Simulation summary

When the reaction Bi (adatom) + Si (top layer) → Bi (top layer) + Si (adatom) (incorporation of an adatom) on biaxially strained (+1.5%) clean Si(001)-(2×1) (2.44 nm² cell) is calculated with r2SCAN+rVV10 (remark: includes a change in the dimers' buckling and spins), the d_avg(Bi–host) for the Bi adatom's bonds is 2.67 Å.